DFT results

With PBEsol on HSE06 geometries, we obtain for substitutional Al on the In site paired with substitutional N on the O site in bixbyite In<sub>2</sub>O<sub>3</sub> [Ia-3] (charge +2, spin 1/2, on the In site with 6 O at a mean 2.19 Å, about C1 symmetry, nucleus: In with 5 O at 2.10 to 2.17 Å, 3.04 Å from the atom with the most spin) a NQCC of ¹¹⁵In of 312 MHz and a spin-up minus spin-down electron count in the atom's Voronoi cell of 0.014 electrons.